Q: What does rev-vdW-DF2//r2SCAN+rVV10 give for the reaction O-H* + SiCl4 → O-SiCl3* + HCl (first ligand exchange) on Ge(100)-(2×1) with each dimer carrying OH on one atom and H on the other, OH always on the same side of the row (1.28 nm² surface cell) (remark: not checked against measurements)?
A: The adsorption energy before reaction (negative if bound) is -0.49 eV, the reaction energy (from the separated reactants to the separated products) is -0.53 eV, the reaction energy (from the separated reactants to the adsorbed products, before desorption) is -0.88 eV and the desorption energy of the gaseous product is 0.35 eV.

Task: estimate the rev-vdW-DF2//r2SCAN+rVV10 result for the etch step F2(g) → F (on a further Ge) + F (on its neighbour Si and the site's own Ge), with the surface's Si-Ge (the named bond) parted (the first reaction of F2 near the Ge-Si back bond of (*Si)2(*SiF)GeF) on Si$_{0.5}$Ge$_{0.5}$(100) 2×1 with a single F bonded to each dimer atom (near the site: one Si atom starts bonded to Si at 2.35, Ge at 2.39, Ge at 2.40, Ge at 2.40 Å, 1.22 nm² cell) (remark: not checked against measurements; one random arrangement of the alloy).
Answer: adsorption energy before reaction (negative if bound) -0.19 eV and reaction energy (from the separated reactants to the product) -4.86 eV